Calculated properties

- tetragonal WSi2 in I4/mmm, (001) surface: PBEsol work function 4.54 eV [experiment: WSi2 (I4/mmm): work function = 4.7 eV (300 K)]
- Bi$_3$AsTe$_3$S$_3$ in R3m, No. 160, (11-20) surface: the study of adsorption in HSE06 (starting from r2SCAN+rVV10's structures) (remark: at this coverage) adsorption energy of H by HSE06 0.55 eV